DFT results

According to r²SCAN, Sn7C in P-4m2 has a density of states within about 0.4 eV of the Fermi energy of 0.244 states/eV per atom.

According to EV93, neutral titanium on the tantalum site (Ti_Ta) in cubic Sr2TiTaO6 (strontium titanium tantalum oxide) in No. 225 (40-atom simulation cell) has a density of states within about 0.4 eV of the Fermi energy of 0.208 states/eV per atom.

According to r²SCAN, a neutral Ga-on-In antisite (site 1 of 2) in In4GaTe3Se2 in C2/m (30-atom cell) has a density of states within about 0.4 eV of the Fermi energy of 0.416 states/eV per atom.

According to LDA, Sc4BiTe3 in Cmmm has a density of states within about 0.4 eV of the Fermi energy of 0.645 states/eV per atom.

According to r2SCAN+SOC, a neutral Rh-on-V antisite in VRh3 in P63/mmc (24-atom cell) has a density of states within about 0.4 eV of the Fermi energy of 0.851 states/eV per atom.

According to rev-vdW-DF2, monoclinic Nb2V2S5Te3 in No. 6 has a density of states within about 0.4 eV of the Fermi energy of 0.704 states/eV per atom, an electron spin polarization in an energy window around E_F of -6.16 % and a largest atomic spin magnetic moment of 0.806 Bohr magnetons.

At the r2SCAN+rVV10 level, Pt substituting for Ta in TaS2 in R-3m (12.5% Pt) shows a density of states within about 0.4 eV of the Fermi energy of 0.462 states/eV per atom.

According to HISS, neutral aluminum on the zirconium site (Al_Zr) (site 1 of 3) in trigonal Zr3CrAl2C2 (zirconium chromium aluminum carbide) in No. 156 (32-atom simulation cell) has a density of states within about 0.4 eV of the Fermi energy of 0.246 states/eV per atom, an electron spin polarization in an energy window around E_F of -9.39 %, a total spin magnetic moment of the cell of 8.911 Bohr magnetons and a largest atomic spin magnetic moment of 2.665 Bohr magnetons.

According to r2SCAN+SOC, rhodium on a lattice site (Rh_Ag) in fcc Ag (1 in every 27 substituted) (remark: doubtful) has a density of states within about 0.4 eV of the Fermi energy of 0.255 states/eV per atom.

At the r²SCAN level, Mo substituting for W (next to 8 W) in V3W5 in Im-3m (1 in 20) shows a density of states within about 0.4 eV of the Fermi energy of 0.625 states/eV per atom.

According to vdW-DF-cx, an iridium-on-antimony substitution (Ir_Sb) in permingeatite (Cu3SbSe4) (1 in every 4 substituted) has a density of states within about 0.4 eV of the Fermi energy of 0.386 states/eV per atom.

According to r2SCAN+D3(BJ), a sulfur-on-tellurium substitution (S_Te) in rhombohedral Y8GeTe3Se3 in No. 166 (1 in every 6 substituted) has a density of states within about 0.4 eV of the Fermi energy of 0.432 states/eV per atom.

At the HSE level, neutral oxygen in an interstitial position (O_i) in triclinic HfNiZn11 intermetallic in No. 2 (26-atom simulation cell) shows a density of states within about 0.4 eV of the Fermi energy of 0.231 states/eV per atom.

According to r²SCAN, a barium-on-lanthanum substitution (Ba_La) in tetragonal LaPd4Se2 (lanthanum palladium selenide) in No. 136 (1 in every 4 substituted) has a density of states within about 0.4 eV of the Fermi energy of 0.494 states/eV per atom.

At the GGA-PBEsol level, a tellurium-on-arsenic substitution (Te_As) (next to 4 Ga) in trigonal Ga3AlN2As2 in No. 156 (doped with 25% tellurium) shows a density of states within about 0.4 eV of the Fermi energy of 0.214 states/eV per atom.

According to HSE, a germanium-on-aluminum substitution (Ge_Al) (site 3 of 4) in tetragonal TiCo2Ni3Al4 intermetallic in No. 99 (1 in every 16 substituted) has a density of states within about 0.4 eV of the Fermi energy of 0.419 states/eV per atom.

At the HSE level, Co substituting for Sn in alpha-SnO in P4/nmm (1 in 16) shows a density of states within about 0.4 eV of the Fermi energy of 0.009 states/eV per atom, a total spin magnetic moment of the cell of 3 Bohr magnetons and a largest atomic spin magnetic moment of 2.624 Bohr magnetons.

At the r²SCAN level, AgCu2I2Br2 in Cmm2 shows a density of states within about 0.4 eV of the Fermi energy of 0.816 states/eV per atom.

According to r²SCAN, a neutral antimony vacancy defect (Vac_Sb) in tetragonal YNi4Sb2 (yttrium nickel antimonide) in No. 136 (28-atom simulation cell) has a density of states within about 0.4 eV of the Fermi energy of 0.787 states/eV per atom.

According to r²SCAN, hexagonal Sr2Au3Ga6 intermetallic in No. 189 has a density of states within about 0.4 eV of the Fermi energy of 0.379 states/eV per atom.

At the HSE level, a fluorine-on-carbon substitution (F_C) (site 2 of 2) in hexagonal Ti4C3S in No. 194 (doped with 5.56% fluorine) shows a density of states within about 0.4 eV of the Fermi energy of 0.252 states/eV per atom.

At the GGA-PBEsol level, a cadmium-on-palladium substitution (Cd_Pd) (site 1 of 5) in tetragonal Pd12CuIn3 intermetallic in No. 123 (1 in every 24 substituted) shows a density of states within about 0.4 eV of the Fermi energy of 0.736 states/eV per atom.

According to HISS, orthorhombic TaNb5W4Mo4 intermetallic in No. 38 has a density of states within about 0.4 eV of the Fermi energy of 0.529 states/eV per atom.

At the v2-sregTM level, an iron-on-cobalt substitution (Fe_Co) (site 5 of 7) in trigonal CoCu intermetallic in No. 156 (doped with 14.3% iron) shows a density of states within about 0.4 eV of the Fermi energy of 0.631 states/eV per atom, an electron spin polarization in an energy window around E_F of -48.11 %, a total spin magnetic moment of the cell of 12.63 Bohr magnetons and a largest atomic spin magnetic moment of 2.473 Bohr magnetons.